When a (20-3)-oriented surface of monoclinic Cr3Nb5Se20 in Pm is calculated with r²SCAN+rVV10, the surface energy σ is 0.27 J m-2.
When Cs5Th10Ga24 in Pmm2 is calculated with r²SCAN+rVV10 (remark: the magnetic order is undecided), the maximum local magnetic moment is 0.06 Bohr magnetons, the saturation magnetic polarisation J_s is 0.01 T and the absolute DOS spin polarization at E_F is 14 %.
When monoclinic K4ZnSe3 in P21/m is calculated with r²SCAN+rVV10, the formation enthalpy is -1.22 eV atom⁻¹.
We ran r²SCAN on orthorhombic GaAl2N3 in Imm2 and found that its magnetic moment per atom is 0.00 μ_B/atom.
When hexagonal Nb4Ir3B6 in P-6m2 (spin-restricted) is calculated with r²SCAN, the mean atomic volume is 11.2 Å³ per atom.
When tetragonal Cd2GeTe4 in I-4 is calculated with r²SCAN+rVV10, the formation enthalpy is -0.31 eV atom⁻¹.
We ran r²SCAN on cubic Nb3Re in Fm-3m and found that its formation enthalpy is -0.23 eV atom⁻¹.
We ran r²SCAN on a (001)-oriented surface of tetragonal RhCdSn in P4/nmm and found that its energy of hydrogen adsorption with the regularized-restored SCAN (r²SCAN) functional is 0.08 eV, its energy of sulfur adsorption with the regularized-restored SCAN (r²SCAN) functional is -0.84 eV and its r2SCAN adsorption energy of H relative to that of S is 0.92 eV.
When the (010) surface of V7Ru8Ga7 in Cmmm is calculated with r²SCAN, the r2SCAN-calculated energy of nondissociative adsorption of H2O is -0.29 eV.
When trigonal LiCuAl in P3m1 is calculated with r²SCAN, the calculated density is 4.14 g/cm^3, the cohesion energy is 3.20 eV atom⁻¹ and the density of states at the Fermi level is 0.164 per eV per atom.
We ran r²SCAN on a (104)-oriented surface of tetragonal CaPt2Al2 in I4/mmm and found that its surface energy σ is 1.24 J m-2.
When a (100)-oriented surface of monoclinic YZrNi2 in P21/m (spin-restricted) is calculated with r²SCAN, the electron work function is 3.19 eV.
We ran r²SCAN+rVV10 on RbCa2AsI2 in P-3m1 and found that its calculated band gap is 2.00 eV.
We ran r²SCAN on hexagonal ordered Hf0.25Zr0.75C in P-6m2 and found that its calculated density is 7.90 g/cm^3, its signed distance to the hull of all other phases (positive above) is 144 meV per atom, its cohesion energy is 7.62 eV atom⁻¹ and its density of states at the Fermi level is 0.20 per eV per atom.
When trigonal Cd6Te5S in P31m is calculated with r²SCAN+rVV10, the magnetic moment per atom is 0.00 μ_B/atom.
We ran an optimally tuned hybrid with spin-orbit coupling on Li3AgAu2Ga6O12 in P-31m and found that its calculated band gap is 2.70 eV.
When monoclinic SrCu2ThS4 in P2/m is calculated with r²SCAN, the calculated band gap is 2.04 eV.
We ran r²SCAN on neutral V_O in rhombohedral Na7Nb8O24 in R3 and found that its vacancy-induced change in total magnetic moment is 0.00 Bohr magnetons.
We ran r²SCAN+U ΔSCF, scaled to measurement on K2GdBr5 in Pnma and found that its estimated E_abs (Ce³⁺, lowest 4f→5d) is 3.57 eV.
We ran r²SCAN on rhombohedral LaZrAs2 in R-3m and found that its magnetic moment per atom is 0.00 μ_B/atom.
We ran r²SCAN on a (010)-oriented surface of orthorhombic LaCrSi2 in Cmcm and found that its surface energy σ is 1.42 J m-2.
We ran r²SCAN on monoclinic Mn2FeGaAl2 in C2/m and found that its magnetic moment per atom is 0.00 μ_B/atom.
We ran r²SCAN on Mg2FeTi3N6 in P2/m and found that its maximum local magnetic moment is 3.55 Bohr magnetons, its saturation magnetic polarisation J_s is 0.00 T, its absolute DOS spin polarization at E_F is 0.00 % and its FM stabilisation energy against the most favourable competing order is -50 meV per magnetic atom.
When monoclinic LiAsO3 in C2/m is calculated with GGA-PBEsol, the calculated density is 3.02 g/cm^3 and the signed distance to the hull of all other phases (positive above) is 118 meV per atom. When LiAsO3 (C2/c) is measured, the density is 3.66 g/cm³ (single crystal, pycnometry).